Calculated properties

r²SCAN+D3(BJ) predicts that a free-standing 2D crystal of ordered TiS0.5Te1.5 (Pm) (1 ML) has a ⟨d_NN⟩ of 2.586 Å, a height difference Δz between the highest and lowest atoms of 3.544 Å, an a-axis length of 3.659 Å and a b-axis length of 6.368 Å.

DFT (r2SCAN) predicts that the (110) face of Co4PtNi4 (I4/mmm) (21.2 Å thin film) (remark: doubtful: the run may have ended in a false, metastable or unconverged electronic or spin state) has a ⟨d_NN⟩ of 2.421 Å and a separation of the closest pair of atoms of 2.376 Å.

DFT (r2SCAN) gives the (10-10) face of RhPd2In6 (P-3m1) (7.8 Å thin film) a ⟨d_NN⟩ of 2.679 Å, a film thickness measured between the outermost atomic centers of 6.503 Å and a separation of the closest pair of atoms of 2.652 Å.

DFT (r2SCAN) predicts that the (100) face of Y2Sc2Ge2N (I4/mmm) (4.3 Å thin film) has a ⟨d_NN⟩ of 2.442 Å, a film thickness measured between the outermost atomic centers of 2.262 Å and a separation of the closest pair of atoms of 2.149 Å.

r²SCAN+rVV10 gives a free-standing 2D crystal of CoTe (P4/nmm) (4-layer stack) a ⟨d_NN⟩ of 2.454 Å, a height difference Δz between the highest and lowest atoms of 21.37 Å and a mean interlayer distance of 6.049 Å.

DFT (r2SCAN) predicts that the (10-10) face of ordered Ta1.5Nb1.5Pt (R32) (4.2 Å thin film) has a ⟨d_NN⟩ of 2.632 Å, a film thickness measured between the outermost atomic centers of 2.963 Å and a separation of the closest pair of atoms of 2.571 Å.

DFT (PBEsol) gives the (311) face of CrRh3 (Pm-3m) (4.5 Å thin film) a ⟨d_NN⟩ of 2.258 Å, a film thickness measured between the outermost atomic centers of 2.750 Å and a separation of the closest pair of atoms of 2.154 Å.

DFT (PBEsol) gives a (110) surface slab of AuCu2Zn (film thickness ca. 9 Å, Miller indices {101} in the underlying tetragonal lattice, Hg substitution at the outermost Au positions) a ⟨d_NN⟩ of 2.576 Å, a height difference Δz between the highest and lowest atoms of 7.259 Å and a d_NN between a substituted site and the rest of the film of 2.701 Å.